F-terminated monoclinic HfO2(001) (7.6 bridging F/nm²), surface Hf atom (bonded to 4 O and 2 F, and to Cl of the adsorbate; 0.9 Å below the adsorbate-free surface's top heavy atom) beside reacted HCl (split into Cl (on Hf) and H (on O)), coverage 0.95 × 10¹⁴ cm⁻² by PBEsol ΔSCF on r2SCAN+rVV10 geometries (remark: its lab check passed, but had no case like this; one of several forms of this termination; the surface is metastable, as it has a lower form; its calibration, in a metal, may not carry over; other products may be lower; less sure for a transition metal in a compound) → core-level Hf 4f7/2 binding energy (from the vacuum level of the adsorbate-free surface, calibrated to one measured line) 22.61 eV